Task: estimate the PET-OMat-S (machine-learned potential) result for Ti2Nb4C3 (P-3m1).
Answer: volume per atom 14.0 Å³/atom

Task: estimate the HSE06@PBE result for CsAsBr4 (Cmmm, orthorhombic).
Answer: calculated minimum vertical band gap 2.701 eV

Q: What does PW91 give for InGaAlP3 (Imm2, orthorhombic)?
A: The formation energy per atom is -0.44 eV/atom.

Task: estimate the revPBE+D3 result for GaAlO3 (R3c, rhombohedral).
Answer: volume per atom 9.3 Å³/atom

Q: What does vdW-DF-cx give for H2SO3 (P1, triclinic) (remark: doubtful)?
A: The harmonic average of the effective mass of holes over crystal directions is 3.342 m0.

Q: What does r²SCAN+rVV10 give for a sheet of GaTe (-1% biaxial strain in its plane)?
A: The ionisation energy is 5.56 eV.

Q: What does r²SCAN+rVV10 give for rutile WO2?
A: The electronic density of states near the Fermi level (within about 0.2 eV) is 0.227 states/eV per atom.

Q: What does DFT (PBE) give for Ruddlesden–Popper Sr3Ru2O7 (I4/mmm, tetragonal) (-1.5% uniaxial strain parallel to [110])?
A: The electronic density of states near the Fermi level (within about 0.4 eV) is 0.409 states/eV per atom, the spin polarization ratio near the Fermi energy is -25.46 %, the maximum site-projected spin moment is 1.335 μ_B, the total energy per atom referenced to zero strain is 1.809 meV/atom and the σ_uniaxial (tensile > 0) is -2.431 GPa.